Calculated properties

Q: What does r²SCAN+D4 give for a (10-12)-oriented Bi4GeTe4 surface [P-3m1, no. 164]?
A: The surface energy is 0.43 J/m2.

Task: estimate the r²SCAN+rVV10 result for Sc13Hf15N29 [R3m, no. 160].
Answer: calculated E_gap 0.00 eV

Task: estimate the r2SCAN meta-GGA result for BaPd2Hg2 [I4/mmm, no. 139].
Answer: elastic shear modulus 15 GPa and modulus of elasticity in tension 42 GPa

Task: estimate the r2SCAN meta-GGA result for CoGe (cobalt monogermanide) [P6/mmm, no. 191].
Answer: bulk modulus K 179 GPa

Task: estimate the r²SCAN+rVV10 result for a (010)-oriented TlF3·H2O surface [Cm, no. 8].
Answer: surface energy 0.51 J/m2

Task: estimate the r2SCAN meta-GGA result for Ru7Nb3O20 [P2_1/m, no. 11] (remark: the magnetic order is undecided).
Answer: max. atomic moment 0.78 μB, spontaneous magnetization 0.05 T and absolute DOS spin polarization at E_F 23 %

Task: estimate the r2SCAN meta-GGA result for Co3Ru [P63/mmc].
Answer: enthalpy of formation 0.17 eV per atom

Q: What does HSE06+D3 give for Ti6BS13Cl [R3, no. 146]?
A: The calculated E_gap is 1.28 eV.

Q: What does DD-r²SCANH with spin-orbit coupling give for Cs2NiTe2 [Cmmm]?
A: The calculated E_gap is 1.70 eV.

Task: estimate the r2SCAN meta-GGA result for the (001) surface of ThCr2Si2-type SrCo2Si2 [I4/mmm] (no spin).
Answer: surface energy 1.16 J/m2

Q: What does HSE06 hybrid DFT give for 9R-carborundum?
A: The calculated E_gap is 3.18 eV.
As measured, SiC (phase not stated) has a band gap of 3.26 eV.

Task: estimate the HSE06 hybrid DFT result for Cs2Mg3O4 [Ibam].
Answer: enthalpy of formation -2.07 eV per atom

Task: estimate the r2SCAN meta-GGA result for LaTa7O19 (lanthanum heptatantalate) [P-6c2, no. 188].
Answer: bulk modulus K 201 GPa

Task: estimate the r2SCAN meta-GGA result for AcAl2 [P6/mmm, no. 191].
Answer: charge-current spin polarization P_j (majority spin positive) 0.00 %, smallest principal plasma frequency 3.33 eV, ω_p (maximum over directions) 3.89 eV, ρ × λ 19.4 10⁻¹⁶ Ω m², ρλ along the best axis 17.5 10⁻¹⁶ Ω m² and resistivity × electron MFP, worst axis 24.8 10⁻¹⁶ Ω m²

Task: estimate the r2SCAN meta-GGA result for CsTlTe [Pnma, no. 62].
Answer: enthalpy of formation -0.86 eV per atom

Task: estimate the r2SCAN meta-GGA result for LaAgAlTaO6 [F-43m].
Answer: cell volume per atom 11.6 Å³ per atom

Q: What does r²SCAN+rVV10 give for Ga3SbCl6 [P2_1, no. 4]?
A: The cell volume per atom is 29.4 Å³ per atom.

Q: What does r2SCAN meta-GGA give for a (121)-oriented LiAlGe2P4 surface [I-4, no. 82] (remark: may be polar)?
A: The surface energy is 0.88 J/m2.

Task: estimate the r2SCAN meta-GGA result for the (131) surface of TiAl2Ge [Cmcm].
Answer: E_vac − E_F 4.09 eV

Task: estimate the r²SCAN+U result for Ba2Fe2O5 (dibarium ferrite) [Imma, no. 74].
Answer: cell volume per atom 14.7 Å³ per atom

Task: estimate the r²SCAN+U result for PbCu4Au3O12 [Im-3, no. 204].
Answer: elastic shear modulus 83 GPa and modulus of elasticity in tension 217 GPa

Q: What does r2SCAN meta-GGA give for LiTl4F5 [I4/m, no. 87]?
A: The self-trapping energy E_ST of a hole is 0.58 eV, the depth of the hole polaron level is 2.02 eV and the hole hopping activation energy E_a is 0.36 eV.

Task: estimate the r²SCAN+rVV10 result for CsLa2SbTe2 [P-3m1].
Answer: bulk modulus K 35 GPa

Q: What does r²SCAN+rVV10 give for CsAsS3 [C2/m, no. 12]?
A: The ρ_calc is 3.26 g/cc, the ΔE vs. competing phases is 7 meV atom⁻¹ and the cohesion energy is 3.26 eV per atom.

Q: What does r2SCAN meta-GGA give for Re10OsC3N2 [P-6m2, no. 187]?
A: The enthalpy of formation is -0.07 eV per atom.

Task: estimate the r²SCAN+D4 result for LiUO3F [Pnma, no. 62].
Answer: enthalpy of formation -3.12 eV per atom

Task: estimate the r²SCAN+U+rVV10 result for CuGa2(SeO3)4 [P2_1/c, no. 14].
Answer: barrier height for layer gliding 6.90 meV/Å^2 and energy barrier for interlayer sliding at the more resistant gap if two exist 6.90 meV/Å^2

Task: estimate the HSE06 hybrid DFT result for LuTe2 [Pnnm, no. 58].
Answer: calculated E_gap 0.67 eV

Task: estimate the r2SCAN meta-GGA result for SrTe2O7 [P2_12_12_1, no. 19].
Answer: bulk modulus K 79 GPa

Q: What does r2SCAN meta-GGA give for the (01-18) surface of Ca3(PO4)2 (tricalcium orthophosphate) [R-3, no. 148]?
A: The surface energy is 0.85 J/m2.

Task: estimate the r2SCAN meta-GGA result for the (110) surface of tetragonal TlInSe2 [I4/mcm] (remark: may be polar).
Answer: surface energy 0.58 J/m2

Task: estimate the DFT (PBEsol) result for In2GeTe [P-4m2, no. 115].
Answer: elastic shear modulus 20 GPa and modulus of elasticity in tension 51 GPa